Computed values

We ran r2SCAN meta-GGA on Pt8NiPd in No. 83 (biaxial ε_∥ = -1.6%, (001) plane) and found that its cell volume per atom is 15 Å^3/atom.
When CuAg3 in No. 221 is calculated with PBEsol+SOC, the cell volume per atom is 15 Å^3/atom.